With r²SCAN+rVV10//rev-vdW-DF2, we obtain for the formation of Al(N(CH3)2)* and F* from Al(N(CH3)2)F* on the Al-terminated (100) facet of NiAl (remark: the same calculation in rev-vdW-DF2 missed its lab check) an activation energy (Ea) relative to the adsorbed reactant state of 0.61 eV.
Calculations on the formation of COOH* and H* from HCOOH* on the Ru(0001) slab with Cp preadsorbed at a surface density of 1.3 nm⁻² (1.59 nm² cell) with RPBE//rev-vdW-DF2 yield an activation energy (Ea) relative to the adsorbed reactant state of 0.56 eV and a reverse activation energy relative to the separately adsorbed products of 1.12 eV.
Calculations on the reaction Al(CH3CH(CH2)CH3)2(MeCp)* → Al(CH3CH(CH2)CH3)(MeCp)* + CH3CH(CH2)CH3* on Al-terminated D023-ZrAl3(110) with rev-vdW-DF2 (remark: this method missed its lab check) yield an activation energy (Ea) relative to the adsorbed reactant state of 0.06 eV and a transition-state energy relative to the gas-phase reactant of -1.29 eV.
With optB88-vdW//rev-vdW-DF2, we obtain for the reaction Al(C2H5)(EtCp)* → Al(C2H5)* + (EtCp)* on Al/Ru-terminated RuAl(110) (remark: the same calculation in rev-vdW-DF2 missed its lab check; an adsorbate's ring lies on the surface, and has nearly left its metal) an activation energy (Ea) relative to the adsorbed reactant state of 0.25 eV.